* C2HfTi (P4/mmm, #123), (110) facet, 4.5 Å film: PW91 (remark: doubtful) work function Φ 3.44 eV
* ZrTi2N2O (I4mm), (110) surface, 4.4 Å film: r2SCAN work function Φ 2.44 eV
* BrPV (P6_3mc, #186), two-dimensional (2D) nanosheet, 2 layers: LDA (remark: doubtful) work function Φ 5.35 eV
* fcc Ir (Fm-3m), (001) surface, 9.6 Å film: LDA work function Φ 5.68 eV; vs lab value: work function 5.67 eV (fcc, single crystal, (001) face)